{"compound": "D019 YAl3", "space_group": "P63/mmc", "method": "RPBE", "remark": "doubtful", "electronic density of states near the Fermi level (within about 0.2 eV) [states/eV per atom]": 0.316}